Simulation summary

ScInO3 (R-3)
functional: r²SCAN
effective mass of electrons in the (001) plane: 0.52 mₑ
me* along c: 0.41 mₑ

NaInP2O7 (C2)
functional: r²SCAN
me* at 2° from [10−1]: 0.51 mₑ
electron effective mass perpendicular to that direction: 0.47 mₑ

SrSnOTe (Pnma)
functional: r2SCAN+rVV10
effective electron mass in the b direction: 0.36 mₑ
electron effective mass along [100]: 0.45 mₑ
me* along c: 3.7 mₑ

C12H14CdCl4N2 (P2_1/c)
functional: r2SCAN+rVV10
me* along c: 5.2 mₑ
effective electron mass in the b direction: 6.3 mₑ

Rb2SrBr4 (Pbam)
functional: r2SCAN+rVV10
me* along c: 0.38 mₑ
electron effective mass along [100]: 0.42 mₑ
effective electron mass in the b direction: 0.45 mₑ

Ca2AcPaP4 (P2/m)
functional: r2SCAN+rVV10
me* at 2° from [101]: 0.29 mₑ
effective electron mass in the b direction: 0.37 mₑ
electron effective mass along [10−1]: 1.8 mₑ

Na2ScF5 (Cmcm)
functional: r²SCAN
electron effective mass along [100]: 1.9 mₑ

Fr2(O2)F6 (P1)
functional: r²SCAN
me* at 2° from [01−1]: 4.9 mₑ
CB effective mass me* at 3° from the a* direction: 11 mₑ

triclinic CoV2O6
functional: r2SCAN+U
electron effective mass at 6° from the c axis: 2.1 mₑ
CB effective mass me* at 5° from the a* direction: 4.0 mₑ
conduction-band effective mass 5° off the ac-plane normal: 26 mₑ

Cs3PaU2O9 (P-3m1)
functional: r²SCAN
effective mass of electrons in the (001) plane: 4.4 mₑ
me* along c: 5.8 mₑ

HoTeI (Pmmn)
functional: r2SCAN+rVV10
electron effective mass along [100]: 0.55 mₑ
effective electron mass in the b direction: 0.62 mₑ
me* along c: 1.0 mₑ

K4Sr2SiP4 (Cc)
functional: r2SCAN+rVV10
CB effective mass me* at 4° from the a* direction: 0.30 mₑ
effective electron mass in the b direction: 0.36 mₑ
electron effective mass at 4° from the c axis: 0.56 mₑ

AuScTe2 (P2_1/c)
functional: r2SCAN+rVV10
me* along c: 0.58 mₑ
effective electron mass in the b direction: 0.91 mₑ
me* (⊥ bc): 20 mₑ

KGdSiTe4 (P2_1)
functional: r2SCAN+rVV10
effective electron mass in the b direction: 0.62 mₑ
electron effective mass along [100]: 1.1 mₑ
out-of-plane (⊥ ab) electron effective mass m*: 28 mₑ

Tl3SrCd2F9 (P-3m1)
functional: r²SCAN
effective mass of electrons in the (001) plane: 0.61 mₑ
me* along c: 0.58 mₑ

ZnNiTiO4 (Imma)
functional: r2SCAN+U
electron effective mass along [100]: 0.97 mₑ
effective electron mass in the b direction: 1.1 mₑ
me* along c: 2.5 mₑ

TlRhF5 (C2/c)
functional: r²SCAN
electron effective mass along [101]: 20 mₑ
effective electron mass in the b direction: 35 mₑ

RbCeAgSe3 (Cmcm)
functional: r2SCAN+rVV10
electron effective mass along [100]: 43 mₑ

Hg3GeTe2F6 (P-3m1)
functional: r2SCAN+rVV10
effective mass of electrons in the (001) plane: 0.66 mₑ
me* along c: 0.38 mₑ

Al2Sn2S5 (Pna2_1)
functional: r²SCAN
effective electron mass in the b direction: 0.47 mₑ
me* along c: 0.54 mₑ
electron effective mass along [100]: 4.2 mₑ

Ba2SiS8O28 (P2_1/c)
functional: r²SCAN
me* at 16° from [10−1]: 0.78 mₑ
electron effective mass perpendicular to that direction: 0.82 mₑ

palmierite-type Ba3Nb2O8 (R-3m)
functional: r²SCAN
effective mass of electrons in the (001) plane: 0.48 mₑ
me* along c: 0.75 mₑ

BaNi(SeO4)2 (R-3)
functional: r2SCAN+U
effective mass of electrons in the (001) plane: 0.51 mₑ
me* along c: 0.65 mₑ

Sr4GdBiO8 (P2/m)
functional: r²SCAN
effective electron mass in the b direction: 0.52 mₑ
electron effective mass at 19° from the c axis: 0.66 mₑ
CB effective mass me* at 19° from the a* direction: 0.87 mₑ

SrCrF6 (R-3)
functional: r2SCAN+U
effective mass of electrons in the (001) plane: 10 mₑ
me* along c: 12 mₑ

Tl2Sn(PO4)2 (P-3)
functional: r²SCAN
effective mass of electrons in the (001) plane: 0.77 mₑ
me* along c: 7.5 mₑ

Rb3Ag3P2 (R-3m)
functional: r2SCAN+rVV10
effective mass of electrons in the (001) plane: 0.28 mₑ
me* along c: 1.1 mₑ

BaPr2In2O7 (P4_2/mnm)
functional: r²SCAN
effective mass of electrons in the (001) plane: 0.35 mₑ
me* along c: 0.50 mₑ

In3O3(PO4) (R3m)
functional: r²SCAN
effective mass of electrons in the (001) plane: 0.33 mₑ
me* along c: 0.31 mₑ

WSF4 (Pca2_1)
functional: r2SCAN+U+rVV10
electron effective mass along [100]: 12 mₑ
me* along c: 14 mₑ
effective electron mass in the b direction: 18 mₑ

Rb3CaPb2Cl9 (P-3m1)
functional: r2SCAN+rVV10
effective mass of electrons in the (001) plane: 0.71 mₑ
me* along c: 1.5 mₑ

Na3Gd2(BO3)3 (Amm2)
functional: r²SCAN
me* along c: 1.4 mₑ
electron effective mass along [100]: 1.4 mₑ
effective electron mass in the b direction: 1.8 mₑ